| compound | case | theory | remark | Vineyard prefactor for hopping along [100] [THz] | magnitude of the imaginary frequency at the saddle point, along [100] [THz] |
|---|---|---|---|---|---|
| the Lu vacancy on Lu/Si-terminated CrB-type LuSi(001) | ideal cut | r2SCAN meta-GGA | not checked against measurements; this ideal face wouldn't be stable in equilibrium | 8.6 | 1.3 |
| Rh adatom on RhSi(011) (MnP-type, Si-terminated) | ideal cut, lowest-energy termination | r2SCAN meta-GGA | not checked against measurements; may include the magnetism of the slab's underside; uses lower magnetic states in which it wasn't relaxed | 3.4 | 2.5 |